{"formula": "h-BN", "sg": "P63/mmc", "case": "O on N's site next to a vacancy of B, at the measured lattice, charge 0, spin 1, about C2v symmetry, nucleus: B with 3 N at 1.44 to 1.45 Å, 3.7 Å from the atom with the most spin, mean of 2 alike, the lower in isotropic coupling's size of 2 such", "xc": "DD-PBE0 on HSE06 geometries", "¹¹B isotropic HFCC [MHz]": 4.56, "axial part b of the boron-11 hyperfine tensor (where A∥ = a + 2b) [MHz]": 0.75, "e²qQ/h for ¹¹B [MHz]": 3.72, "∫(ρ↑ − ρ↓) dV over the atom's Voronoi cell [electrons]": 0.007}